DFT results

DFT-r2SCAN run on CdBr2 in I-42d finished: density = 4.305 g/cm³, mean distance to the nearest neighbour = 2.627 Å, lattice constant a = 5.958 Å, lattice constant c = 11.83 Å, mean distance from the Cd site to its 4 nearest neighbours = 2.627 Å; vs experiment: CdBr2 (R-3m): density = 5192 kg/m³, or 5.192 g/cm³ (298 K)